- Tm₂Te₃ in Fddd, #70: DFT-r2SCAN cell volume per atom 33.8 Å^3/atom